Calculated properties

When an individual Cu adatom on Rh(111) at +1.5% (tensile) in-plane biaxial strain is calculated with r2SCAN+rVV10 (remark: this method missed its lab check on metal adatoms; the slab's magnetism may be an artefact), the adsorption energy from the free atom (negative if bound) is -3.458 eV.

When the reaction H2O(g) → OH* + H* (dissociative adsorption; OH goes to the Si atom and H to the Ge atom) at the two atoms of one dimer (bare Si and bare Ge) on clean Si(001)-2×1 (2.36 nm² cell) is calculated with HSE06-D3(BJ)//r2SCAN+rVV10 (remark: r2SCAN+rVV10 missed its lab check on barriers), the activation barrier (from the adsorbed state) is 0.67 eV, the transition-state energy (relative to the separated reactants) is -0.22 eV and the reverse barrier is 1.90 eV.

When Ca3Pb (Pm-3m) (r2SCAN structure) is calculated with PBEsol + Boltzmann transport with a constant relaxation time (remark: the same calculation in r2SCAN missed its lab check on Hall coefficients for a constant mean free path; it has a gap, or nearly one, in some functional, so may be no metal; the lattice has imaginary phonons at 295 K in one or more functionals), the ordinary weak-field Hall coefficient at 295 K (negative if electron-like) is -70.2 ×10⁻¹⁰ m³/C.

When hydrogen transfer to the surface (SiH4* → SiH3* + H*) on tetragonal MoSi2(112) with Si termination and an initial Si adatom density of 16.9 nm⁻² (slab cell with a surface area of 1.24 nm²) is calculated with harmonic transition-state theory on RPBE//rev-vdW-DF2 (remark: the surface itself rearranges; the layer rearranges into a lower form than its reference; the layer has a lower arrangement that the search missed; counts from the reactant's rearranged layer; the reactant is unbound in this method, so this means little), the log10 of the forward rate constant in s⁻¹ (200 °C) is 7.2, the log10 of the forward rate constant in s⁻¹ (300 °C) is 8.0 and the log10 of the forward rate constant in s⁻¹ (400 °C) is 8.5.

When the aqueous Si(OH)F2-OSiH3 + H2PO4⁻ reaction (Si–O cleavage, SiO2 cluster model) (with 3 extra explicit water molecules and 1 M etchant, via an associative route other than the lowest route identified) is calculated with PBE0-D3(BJ)/SMD//B3LYP-D4 (remark: this method missed its lab check), the Gibbs energy barrier at 25 °C (largest rise from the reactants or any minimum reached first) is 40.6 kJ/mol.

We ran PBEsol on r2SCAN+rVV10 geometries on a free-standing (001) slab of polar orthorhombic (Pca21) ZrO2 with 6 cation layers (polar axis along c, bare slab, optimized in-plane lattice constants, areas and face labels from the as-cut cell and its polarization) (remark: not checked against measurements; the film left that phase as it relaxed, and what it became depends on the search) and found that its excess energy per surface area (mean of both faces, relative to the crystal) is 0.861 J/m², its energy relative to the bulk monoclinic (P21/c) phase is 291.5 meV per cation and its vacuum level at the polarization's positive face minus that at its negative face is 0.01 eV.

When H2 (one molecule) on hexagonal bilayer SiO2 (free-standing, no defects) (at the transition state for permeation) is calculated with r2SCAN+rVV10 (remark: within the noise), the harmonic wavenumber of the guest with the sheet held still (4th highest mode) is 93 cm-1 and the harmonic wavenumber of the guest with the sheet held still (5th highest mode) is 75 cm-1.

We ran rev-vdW-DF2 on an adatom of O on free-standing monolayer SnO (remark: such values missed their lab check) and found that its transition level above valence band (+2/0) is 0.02 eV, its transition level below conduction band (+2/0) is 3.03 eV, its transition level relative to the vacuum level (+2/0) is -5.57 eV, its transition level above valence band (0/-2) is 2.07 eV, its transition level below conduction band (0/-2) is 0.98 eV and its transition level relative to the vacuum level (0/-2) is -3.51 eV.

When the gas-phase dissociation nBuOH⁺ (rearranged) → nPr + CH2OH⁺ (parent molecule: 1-butanol) is calculated with ωB97M-V//ωB97X-D3(BJ) (remark: not checked against measurements), the dissociation energy at 0 K is 1.68 eV.

When pyridine adsorbed on bare CoSi2(111), ending in a Si-Co-Si trilayer (non-dissociative adsorption, θ = 0.91 nm⁻²) is calculated with r2SCAN+rVV10, the shortest bond from adsorbate N to surface Si is 1.92 Å, the largest change in C-N bond length on adsorption is 0.014 Å and the largest change in C-C bond length on adsorption is -0.012 Å.

We ran HSE06 ΔSCF on r2SCAN+rVV10 geometries on a surface Hf atom (bonded to 4 O, and to O of the adsorbate; 0.8 Å below the adsorbate-free surface's top heavy atom) beside reacted MeOH (split into CH3O (on Hf) and H (on O)) on pristine (001) facet of m-HfO2 (θ = 0.95 nm⁻²) (remark: its lab check passed, but had no case like this; the surface is metastable, as it has a lower form; its calibration, in a metal, may not carry over; other products may be lower; less sure for a transition metal in a compound) and found that its core-level Hf 4f7/2 binding energy (from the vacuum level of the adsorbate-free surface, calibrated to one measured line) is 21.76 eV.

When a C atom (bonded to 3 H and Al, and to Ru of the surface; C-Al 2.01 Å, C-surface Ru 2.54 Å; one of 2 alike) of intact adsorbed AlMe3 on Ru(0001) (clean surface) (θ = 0.99 nm⁻²) is calculated with PBEsol ΔSCF on r2SCAN+rVV10 geometries (remark: its lab check passed, but had no case like this; at best metastable, as a reacted form is lower), the core-level C 1s binding energy (from the Fermi level, calibrated to one measured line) is 283.50 eV.